Simulation summary

Q: What does LDA give for Ta4NiCo (space group I422, No. 97) (ε_[001] = +1.5%, uniaxial)?
A: The volume is 14.9 Å³ per atom.

Q: What does LDA give for Cd7S4Se3 (space group R3m, No. 160)?
A: The volume is 25.7 Å³ per atom.

Task: estimate the HSE06 result for ZrAg5O3 (space group P31m, No. 157).
Answer: volume 15.8 Å³ per atom

Task: estimate the PBEsol result for YScIn2N4 (space group R3m) (-2% uniaxial strain along [0001]).
Answer: volume 12.5 Å³ per atom